Computed values

a-In2O3, O atom (bonded to 4 In at 2.10 to 2.23 Å), quenched sample no. 3, free of defects by r2SCAN meta-GGA (remark: such values missed their lab check; a learned potential made the glass) => ¹⁷O C_Q 2.49 MHz, quadrupole asymmetry parameter η 0.44
amorphous Ta2O5 with 4.7 OH per nm², reaction O-H* + Ru(EtCp)(dmpd) → O-Ru(EtCp)* + Hdmpd (Ru(EtCp)(dmpd) = (2,4-dimethylpentadienyl)(ethylcyclopentadienyl)ruthenium), 1.27 nm² cell, gas at 10 Pa by transition-state theory on r²SCAN+rVV10 (remark: this method missed its lab check on sticking probabilities; a lower path may exist; one patch of a glass that a learned potential made; the saddle may be that of another motion; the slab has a lower form; with estimated vibrations) => Arrhenius parameter E_a for the rate constant from the adsorbed state at 250 °C 0.70 eV, log10 of the attempt frequency for reaction from the adsorbed state in s⁻¹ at 250 °C 12.9, log10 of the rate constant from the adsorbed state in s⁻¹ at 250 °C 6.1, base-10 logarithm of the reverse rate coefficient in s⁻¹ at 250 °C 10.5, log10 of the one-way (forward) rate per site in s⁻¹ at 250 °C, with no reverse reaction 4.0
N2 on pristine cubic (bixbyite) Y2O3(111), coverage 0.52 × 10¹⁴ cm⁻², molecular state by RPBE-D3//r²SCAN+rVV10 => adsorbate binding energy E_b (more negative = stronger binding) -0.23 eV
monoclinic HfO2 [P21/c], interstitial N by DD-RSH-CAM (remark: a lower state may be missing; the guest may have taken a host atom's site; this method missed its lab check) => transition level ε(-/3-) measured from the VBM 4.30 eV, transition level ε(-/3-) measured down from the CBM 2.49 eV
pair of neutral Se and Ag atoms in vacuum, lowest electronic state found, unrestricted calculation by scalar-relativistic r²SCAN => ⟨S^2⟩ at 1.3 Å separation 0.75, ⟨S^2⟩ at 1.4 Å separation 0.75, ⟨S^2⟩ at 1.5 Å separation 0.75, ⟨S^2⟩ at 1.6 Å separation 0.75, ⟨S^2⟩ at 1.8 Å separation 0.75, ⟨S^2⟩ at 2 Å separation 0.76
Ge (Fd-3m) with Pb on 3.12% of the Ge sites (1.4×10²¹ cm⁻³), periodic array of neutral dopants, at the undoped r2SCAN lattice, no spin-orbit coupling, conduction band edge taken at L by HSE06 on r²SCAN geometries (remark: not checked against measurements) => impurity scattering potential for electrons (rms matrix element times cell volume) at q = 1.11 Å⁻¹ and 0.03 eV from the conduction band edge 10 eV Å³
the reaction CH3NH* → CH3N* + H* on Al/Co-terminated CoAl(110) by r²SCAN+rVV10//rev-vdW-DF2 (remark: not checked against measurements; the slab's lower magnetic state isn't used) => reaction energy with each species adsorbed separately -0.81 eV
initially unpassivated copper (111) surface with fluorine adsorbed to an areal density of 6.1 atoms/nm², removal of one surface atom as CuF(g), 0.66 nm² supercell by RPBE//r²SCAN+rVV10 (remark: not checked against measurements; an upper bound) => minimum removal energy over the sites sampled, any ligands coming from the surface 2.69 eV